| Formula | Case | Functional | Remark | Result |
|---|---|---|---|---|
| H interstitial in amorphous In-Ga-Zn-O (In:Ga:Zn = 3:1:2) | - | HSE06 (relaxed in HSE06) | a learned potential made the glass; not checked against measurements; the RPA puts such levels lower in energy; some of its traps are shallow in r2SCAN, and may ionise in a larger cell | standard deviation across samples of the thermodynamic (+1/-1) transition level, each charge state at its most stable site 0.15 eV |
| amorphous SiO2 surface bearing 4.1 OH per square nanometer | etch step (*O)2SiF2 + HBr(g) → (*O)SiBrF2 + *OH (HBr breaking the Si-O back bond; once the site has reacted with 1 HF), Si site with initial bond lengths Si-F 1.57, 1.58 Å and Si-O 1.60, 1.61 Å, breaking the 1.61 Å bond, 1.45 nm² cell | RPBE//r2SCAN+rVV10 | r2SCAN+rVV10 missed its lab check on barriers; one patch of a glass that a learned potential made; one site of one small amorphous model; the surface is metastable, as it has a lower form | activation barrier relative to the adsorbed reactants 1.34 eV; energy of the transition state with respect to the infinitely separated reactants 1.34 eV; reverse activation barrier 1.22 eV |